compound	space group	functional	result
Cs2TlI5	I4mm	r²SCAN+rVV10	field gradient Vzz (Cs) -1.12 ×10²¹ V/m²; field gradient's asymmetry (Cs) 0.87; quadrupole coupling size (Cs) 0.093 MHz; highest NQR line (Cs) 0.018 MHz; field gradient Vzz (Tl) 8.57 ×10²¹ V/m²; field gradient's asymmetry (Tl) 0.00
YPd2Al2	P4/nmm	r²SCAN	nearest neighbours (Pd–Al) 2.44 Å; nearest neighbours (Y–Pd) 3.24 Å
LiGaSiF6	P312	r²SCAN	volume 13 Å³ per atom
Tl2HgGeTe4	I-42m	HSE	calculated least direct gap 0.69 eV; calculated band gap with spin-orbit coupling 0.33 eV; calculated least direct gap with spin-orbit coupling 0.56 eV